Computed values

With LAK on r2SCAN geometries, we obtain for a Ga atom (bonded to 4 O at 1.81 to 1.90 Å) in low-density amorphous InGaZnO₄ (4.75 g/cm³) (defect-free, quenched sample 5) (remark: such values missed their lab check; a learned potential made the glass) a quadrupole interaction constant C_Q of the ⁷¹Ga nucleus of 18.7 MHz.
Calculations on a Ga atom (bonded to 4 O at 1.82 to 1.89 Å) in In-Ga-Zn oxide (amorphous, 2:1:1 metal atomic ratio) (defect-free, quenched sample 3) with HSE06 on r2SCAN geometries (remark: such values missed their lab check; a learned potential made the glass) yield a quadrupole interaction constant C_Q of the ⁷¹Ga nucleus of 8.7 MHz.
Calculations on a Ga atom (bonded to 4 O; 2.96 Å from the defect) at an O vacancy (charge +2; the missing O was bonded to 2 Ga; nearest metals Ga at 2.4 Å, Ga at 2.7 Å, Ga at 3.0 Å, Ga at 3.3 Å and Ga at 3.5 Å) in amorphous Ga₂O₃ with r²SCAN (remark: such values missed their lab check; a learned potential made the glass) yield a quadrupole interaction constant C_Q of the ⁷¹Ga nucleus of -22.8 MHz and an asymmetry parameter η of the electric field gradient tensor of 0.47.
Calculations on a Ga atom (bonded to 4 O; 3.40 Å from the defect) at interstitial H (charge -1; as H on metal; nearest metals Zn at 1.6 Å, Zn at 1.7 Å, Ga at 3.1 Å, In at 3.3 Å and In at 3.3 Å) in In-Ga-Zn oxide (amorphous, 3:1:2 metal atomic ratio) with HSE06 on r2SCAN geometries (remark: such values missed their lab check; a learned potential made the glass; usually not the lowest form at this charge) yield a quadrupole interaction constant C_Q of the ⁷¹Ga nucleus of 11.2 MHz.
With LAK on r2SCAN geometries, we obtain for a Ga atom (bonded to 4 O; 3.48 Å from the defect) at interstitial H (charge +1; as a hydroxyl; nearest metals Zn at 2.3 Å, Zn at 2.4 Å, Zn at 2.5 Å, Zn at 2.8 Å and Zn at 3.2 Å) in a-Ga-Zn-O (cation ratio Ga:Zn = 1:1) (remark: such values missed their lab check; a learned potential made the glass) a quadrupole interaction constant C_Q of the ⁷¹Ga nucleus of -7.4 MHz.
Calculations on a Ga atom (bonded to 4 O; 3.76 Å from the defect) (the lower in coupling of 2 such) at interstitial H (charge -1; as H on metal; nearest metals In at 1.9 Å, In at 2.0 Å, In at 3.2 Å, In at 3.4 Å and In at 3.5 Å) in a-In-Ga-O (cation ratio In:Ga = 3:1) with LAK on r2SCAN geometries (remark: such values missed their lab check; a learned potential made the glass; usually not the lowest form at this charge) yield a quadrupole interaction constant C_Q of the ⁷¹Ga nucleus of 13.9 MHz.
With LAK on r2SCAN geometries, we obtain for a Ga atom (bonded to 4 O; 3.18 Å from the defect) at interstitial H (charge -1; as a hydroxyl; nearest metals Zn at 2.5 Å, Zn at 2.5 Å, Zn at 2.5 Å, Ga at 3.2 Å and Ga at 3.2 Å) in In-Ga-Zn oxide (amorphous, 1:2:1 metal atomic ratio) (remark: such values missed their lab check; a learned potential made the glass; metals trap two of the electrons, and in HSE06 such forms are almost never as stable as charge +1; includes a lasting rearrangement of the glass) a quadrupole interaction constant C_Q of the ⁷¹Ga nucleus of 14.6 MHz.
With HSE06 on r2SCAN geometries, we obtain for a Ga atom (bonded to 4 O at 1.79 to 1.86 Å) (the lower in coupling of 2 such) in amorphous In-Ga-Zn oxide (In:Ga:Zn = 1:3:2) (defect-free, quenched sample 1) (remark: such values missed their lab check; a learned potential made the glass) a quadrupole interaction constant C_Q of the ⁷¹Ga nucleus of -18.7 MHz.
With r²SCAN, we obtain for a Ga atom (bonded to 4 O at 1.81 to 1.86 Å) in a-Ga-Zn-O (cation ratio Ga:Zn = 5:1) (defect-free, quenched sample 2) (remark: such values missed their lab check; a learned potential made the glass) a quadrupole interaction constant C_Q of the ⁷¹Ga nucleus of -16.5 MHz and an asymmetry parameter η of the electric field gradient tensor of 0.27.
With HSE06 on r2SCAN geometries, we obtain for a Ga atom (bonded to 4 O; to 5 O without the defect; 2.73 Å from the defect) at interstitial H (charge +1; as a hydroxyl; nearest metals Ga at 2.5 Å, Ga at 2.5 Å, Ga at 2.7 Å, Ga at 3.3 Å and Ga at 3.5 Å) in a-In-Ga-O (cation ratio In:Ga = 1:2) (remark: such values missed their lab check; a learned potential made the glass) a quadrupole interaction constant C_Q of the ⁷¹Ga nucleus of -21.9 MHz.